First-principles data

r²SCAN predicts that Mg2Co2Ga3 in C2/m has a formation energy from the elements of -0.2 eV atom⁻¹.

PBEsol+DMFT gives Mo2SiGe3 in Amm2 a calculated bandgap of 0.0 eV.

GGA-PBEsol predicts that Co2AlGaGe2 in P2_1/c (2/2 superlattice) has a density of states within about 0.4 eV of the Fermi energy of 0.561 states/eV per atom.

PBEsol+DMFT predicts that K2FeRuO6 in Fm-3m (1/1 superlattice) has a calculated bandgap of 0.0 eV.